First-principles data

When a Sc_In^{×} center (site 2 of 2) in Sc12TiIn3 (space group P4/mmm) (32-atom supercell) is calculated with r²SCAN, the density of states within about 0.4 eV of the Fermi level is 1.371 states/eV per atom.
We ran r2SCAN0 on V substituting for Cd in MgCdHgTe3 (space group P-4m2) (1 in 4) and found that its theoretical widest gap near the Fermi level is 1.644 eV, its theoretical gap between filled and empty levels is 1.644 eV, its net spin moment of the cell is 3 μB and its largest spin moment on one atom is 2.638 μB.
We ran LDA on a neutral Pt vacancy (next to 4 Mo and 8 Pt) in MgMoPt6 (space group P4/mmm) (32-atom cell, from the pure elements) and found that its defect formation energy is 1.85 eV.
When the (1 1 0) face of Ga2SiS (space group I-42d) (film 9.8 angstroms in thickness) is calculated with HISS, the theoretical smallest direct gap is 1.703 eV.
We ran GGA-PBEsol on VNi3 (space group Pmmn) and found that its lowest optical phonon at the zone centre (negative if imaginary) is 152.9 cm⁻¹.
When the (1 0 0) face of PuSbTe (space group P4/nmm) (film 4.3 angstroms in thickness) is calculated with r²SCAN, the ionization energy is 5.09 eV.
We ran N12 on Os5Ru4As6 (space group R3) (remark: doubtful: it includes the strain energy of another functional's geometry) and found that its energy of mixing from Ru3As2 and Os3As2 in the P-3m1 structure is 0.469 meV/atom.
When the (1 0 0) face of WRu4Al3 (space group I4/mmm) (film 6.4 angstroms in thickness) is calculated with HSE, the work function is 4.81 eV.
We ran vdW-DF on a thin film exposing the (100) face of HfAgZn (approximately 8 Å thick, indexed in the ordered unit cell, with Pd on the outermost Ag sites) and found that its theoretical band gap is 0.00 eV.
When the (010) surface of TlNi3O6 (space group C2/m) (8.4 Å film) is calculated with HSE, the electron affinity is 5.00 eV.
We ran HISS on the (10-10) face of Sc4RhAu2Ag (space group R-3m) (film 5.4 angstroms in thickness) and found that its theoretical band gap is 0.00 eV.
We ran LDA on the (110) surface of AgCuIn2Bi2 (space group F222) (7.2 Å film) (remark: doubtful) and found that its density of states within about 0.2 eV of the Fermi level is 0.474 states/eV per atom.
We ran TASK on the (0 0 1) face of Sc5SbTe4 (space group I4/m) (film 8.7 angstroms in thickness) and found that its density of states within about 0.2 eV of the Fermi level is 0.614 states/eV per atom.
We ran r²SCAN on a H_i^{×} center in Mo2Si3C5 (space group Cm) (30-atom supercell) and found that its largest shift of a host atom is 0.407 Å.
When an I_S center (site 2 of 2) in GdPS (space group Pnma) (1/16 substitution) is calculated with GGA-PBEsol, the lattice constant a is 5.377 Å, the lattice constant b is 5.305 Å, the lattice constant c is 16.64 Å, the mean distance from the doped site to its 5 nearest neighbours is 2.974 Å and the change in volume per atom is 0.949 %.
When Te substituting for Sb in Sr2SbBr (space group R-3m) (1 in 7) is calculated with PET-OMat-S (machine-learned potential), the substitution energy is -0.89 eV.
When an Ag_Cu center in La3CuSnS7 (space group P63) (1/4 substitution) is calculated with PET-OMat-S (machine-learned potential), the substitution energy is 0.44 eV.
When the (0 0 1) face of Hf2NbC3 (space group I4/mmm) (film 6.8 angstroms in thickness) is calculated with HSE, the density of states within about 0.2 eV of the Fermi level is 0.168 states/eV per atom.
We ran SevenNet-0 (machine-learned potential) on BaRh2GaAs (space group I4mm) and found that its bulk modulus is 53 GPa.
When RbSrCl3 (space group P4/mbm) is calculated with PBEsol+D3(BJ), the bulk modulus is 28 GPa.
We ran r²SCAN on the (11-20) face of Ga2Al3P5 (space group R3m) (film 7.7 angstroms in thickness) and found that its surface energy is 0.98 J/m2.
When the (10-10) surface of IrRhPd (space group P-3m1) (7.0 Å film) is calculated with LDA, the work function is 5.32 eV.
We ran r2SCAN+SOC on the (11-20) surface of YbAl2Si2 (space group P-3m1) (16.5 Å film) (remark: doubtful) and found that its density of states within about 0.2 eV of the Fermi level is 2.821 states/eV per atom.
When a (001) film of MnNi2 (about 11 Å thick ({100} on the underlying cubic axes), with Co for the outermost Mn) is calculated with r²SCAN, the work function is 4.69 eV.